Formula & Space group & Case & Method & Calculated E$_{gap}$ [eV] \\
\hline
Sc2Ge2Te5 & P-3m1 & - & PBEsol & 0.68 \\
AgLiSb$_{2}$F$_{12}$ & No. 166 & at 10 GPa & HSE06@PBE & 3.63 \\